DFT results

Crystal & Case & Method & Remark & Log10 of the uptake rate on Ru(0001) over that on SiOCH (250 °C) & Log10 of the uptake rate on Ru(0001) over that on SiOCH (350 °C) \\
\hline
adsorbate-free Ru(0001) against model SiOCH (methylated a-SiO2, 2.8 Si-bound CH3 and 1.4 OH per square nanometre) & initial uptake of bis(ethylcyclopentadienyl)ruthenium after the inhibitor butylamine (100 Pa; a layer with a one-molecule gap in each cell wherever it stays), under 10 Pa of precursor & transition-state theory on optB88-vdW//r²SCAN+rVV10 (no better than guessing on published processes) & r2SCAN+rVV10 missed its lab check on sticking probabilities; first steps on ideal surfaces, not a film's selectivity; one patch of a glass that a learned potential made; the slab may have a lower form; this approach missed its lab check on selectivity; uptake on Ru(0001) may be too high; uptake on SiOCH may be too high & 14.7 & 12.4 \\